Computed values

Y6CoBi2 (space group P-62m)
functional: DFT (r2SCAN)
E_form: -0.5 eV atom⁻¹